First-principles data

[vdW-DF-C09] AlZr6N (R-3, No. 148), (11-20)-oriented surface, slab thickness = 12.6 Å (remark: doubtful: it includes the strain energy of another functional's geometry): surface energy = 2.20 J/m²
[HISS] InCu2ScO4 (C2/m, No. 12), silver atom occupying a copper lattice site (site 2 of 3), substituted fraction x = 1/8: calculated widest gap near the Fermi level = 3.292 eV, calculated gap between filled and empty levels = 3.292 eV
[OFR2] Pd8Cu (I4/mmm): calculated band gap = 0.00 eV
[BLYP] Al4Fe5Si (P4/mmm, No. 123), (1 1 0)-oriented surface, slab thickness = 8.0 Å: work function = 4.07 eV
[r²SCAN] Cu5Rh2 (P-1, No. 2), neutral interstitial hydrogen, Cu-rich limit, 28-atom supercell: formation energy = 0.01 eV
[r²SCAN] In5Hf3 (Cmmm, No. 65): density of states within about 0.4 eV of the Fermi level = 0.480 states/eV per atom
[SevenNet-l3i5 (machine-learned potential)] Ru4YAs12 (Im-3, No. 204): Poisson's ratio (Hill average) = 0.386, longitudinal speed of sound in a polycrystal = 4.537 km/s, transverse speed of sound in a polycrystal = 1.955 km/s, elastic Debye temperature = 247.9 K
[HSE06+D3] InSbSe (Pm, No. 6), two-dimensional structure, thickness 1 layer (remark: doubtful): electron affinity = 3.59 eV
[r²SCAN] TiZrHfS6, two-dimensional structure: lattice constant a = 3.597 Å, lattice constant b = 18.66 Å, height between the outermost atoms = 2.927 Å
[GGA-PBEsol] Cu8AgPt3, (001) thin film, slab thickness ca. 13 Å, Miller indices {111} in the underlying cubic lattice, Co substitution at the outermost Cu positions (remark: doubtful: the cells may differ in a second way, such as a distortion that only some of them made, so their differences needn't come from the stated change): work function = 5.17 eV
[r²SCAN] Rh5Mn (P4/mmm, No. 123), neutral missing manganese atom, Mn-rich limit, 48-atom supercell: formation energy = 2.78 eV
[LDA] Sn2GaFe3 (P6/mmm, No. 191): calculated gap between filled and empty levels = 0.000 eV
[HSE06] InZnLaMg (F-43m, No. 216), (1 1 0)-oriented surface, slab thickness = 10.2 Å: calculated band gap = 0.00 eV
[vdW-DF] Al3PdIr2Zr3 (P-62m, No. 189): density of states within about 0.4 eV of the Fermi level = 0.443 states/eV per atom
[GGA-PBEsol] Hf3Zr2Mn (Cmmm), (100) surface, 9.7 Å film: surface energy = 1.72 J/m²
[HSE06] GaMgAs (C2, No. 5), (1 0 0)-oriented surface, slab thickness = 11.1 Å: calculated smallest direct gap = 0.502 eV
[r²SCAN] CdZn2STe2 (P3m1), neutral Zn vacancy (next to 4 Te), 24-atom cell: mean outward shift of the defect site's first shell of neighbours = -0.134 Å, largest shift of a host atom = 0.214 Å
[HISS] Ru2CaO6 (P-31m, No. 162), neutral antisite calcium on the ruthenium sublattice, 27-site supercell: net spin moment of the cell = 0.000 μB, largest spin moment on one atom = 1.884 μB
[PET-OMAD-S (machine-learned potential)] Zr3TeSe2 (R32, No. 155): volume = 20.8 Å³ per atom
[HSE06] Ba2LaFeO6 (Fm-3m) (remark: not the ground state): net magnetic moment = 0.30 μB per atom
[mBEEF] HfCo2Si2 (I4/mmm, No. 139), iridium atom occupying a cobalt lattice site, substituted fraction x = 1/10: density of states within about 0.4 eV of the Fermi level = 0.431 states/eV per atom
[HISS] Zr3NO (R-3), (0001) surface, 5.2 Å film (remark: doubtful: it includes the strain energy of another functional's geometry): surface energy = 1.84 J/m²
[r²SCAN] Ti3NSe (Cmcm), Br substituting for Se, 1 in 6: lattice constant a = 3.239 Å, lattice constant b = 10.64 Å, lattice constant c = 7.834 Å, mean distance from the doped site to its 8 nearest neighbours = 2.691 Å, change in volume per atom = 0.709 %
[HISS] EuLi2GeS4 (I-42m, No. 121), (1 0 0)-oriented surface, slab thickness = 13.0 Å: largest spin moment on one atom = 6.943 μB
[r²SCAN+SOC] Au3Cu (P63/mmc), (10-11) surface, 10.1 Å film: work function = 4.82 eV
[TM] Cu4RhSc (F-43m, No. 216), hafnium atom occupying a scandium lattice site, substituted fraction x = 1/4 (remark: doubtful: the cell isn't fully relaxed): substitution energy = -0.14 eV
[N12] Au6Cu5In, (001) film, about 13 Å thick ({110} on the underlying cubic axes), with Ag for the outermost Au: density of states within about 0.2 eV of the Fermi level = 0.267 states/eV per atom
[LDA] Ga2In2AsSb3 (Amm2, No. 38) (remark: doubtful: it includes the strain energy of another functional's geometry): formation energy = -0.10 eV per atom
[GGA-PBEsol] GaMg2 (P31c, No. 159), silicon atom occupying a gallium lattice site (9-fold site), substituted fraction x = 1/18 (remark: doubtful: the cells may differ in a second way, such as a distortion that only some of them made, so their differences needn't come from the stated change): density of states within about 0.4 eV of the Fermi level = 0.333 states/eV per atom
[r²SCAN] RhIr2 (I4/mmm, No. 139), (1 1 0)-oriented surface, slab thickness = 9.5 Å: density of states within about 0.2 eV of the Fermi level = 1.176 states/eV per atom
[GGA-PBEsol] InNb8 (I4/mmm, No. 139), (1 0 0)-oriented surface, slab thickness = 4.9 Å: surface energy = 2.80 J/m²
[PET-OMat-S (machine-learned potential)] MnFe5Co2Ni2 (P4mm): elastic constant C44 = 103.3 GPa, Poisson's ratio (Hill average) = 0.259